[DFT-PBEsol] MgAu5 (P-62m): atomic volume = 17.0 Å^3/atom